At the DFT-PBE level, the (001) surface of TiO2(B) [C2/m] (6.3 Å film) shows a ⟨dNN⟩ of 1.870 Å, a slab thickness d between the centres of the outermost atoms of 4.657 Å and a min. internuclear distance of 1.807 Å. At the DFT-r2SCAN level, MoSi2-type Hf2Cu(001) surface (5.5 Å film) shows a DOS within ~0.2 eV of EF of 2.087 states/eV per atom. According to DFT-r2SCAN, PdAu(100) surface [P4/nmm] (5.7 Å film) has a DOS within ~0.2 eV of EF of 1.099 states/eV per atom. At the DFT (LDA) level, tantalum replacing lutetium (TaLu) in cubic LuH2 (1 in 8) shows a DOS within ~0.4 eV of EF of 0.213 states/eV per atom. At the DFT-PBE level, Mg6CdFeO8 [P4/mmm] (remark: doubtful) shows a DOS within ~0.4 eV of EF of 0.178 states/eV per atom and a near-EF spin polarization of -90.97 %. According to SevenNet-l3i5 (machine-learned potential), MnZnS2(11-20) surface [P3m1] (7.7 Å film) (remark: not the ground state) has a specific surface energy of 0.35 J m⁻². According to DFT-r2SCAN, ZrGe2Si3N8 [Pm] has an ε∞ (isotropic average) of 4.836 and a polarization-averaged long-wavelength refractive index of 2.199. At the PBEsol+D3(BJ) level, SrCa [P4/mmm] shows a DOS within ~0.4 eV of EF of 1.214 states/eV per atom, an orientationally averaged unscreened plasma frequency of 1.822 eV, an ab-plane unscreened plasma frequency of 1.860 eV, an intraband plasma frequency ωp (E ∥ c) of 1.743 eV, a bulk resistivity × MFP, directional mean of 31.18 10⁻¹⁶ Ω m² and a ρ0λ within the basal plane of 30.63 10⁻¹⁶ Ω m².